r2SCAN + SOC gives electrons as charge carriers in MgBeSe2 in Cm, no. 8 a peak τ-scaled power factor σS²/τ at 300 K of 9.4 ×10¹⁰ W/(m K² s), a peak τ-scaled power factor σS²/τ at 600 K of 25 ×10¹⁰ W/(m K² s) and a peak τ-scaled power factor σS²/τ at 900 K of 44 ×10¹⁰ W/(m K² s).
r2SCAN + SOC predicts that holes in Ba2CuScO4 in P4/mmm, no. 123 has a peak τ-scaled power factor σS²/τ at 300 K of 23 ×10¹⁰ W/(m K² s), a peak τ-scaled power factor σS²/τ at 600 K of 28 ×10¹⁰ W/(m K² s) and a peak τ-scaled power factor σS²/τ at 900 K of 26 ×10¹⁰ W/(m K² s).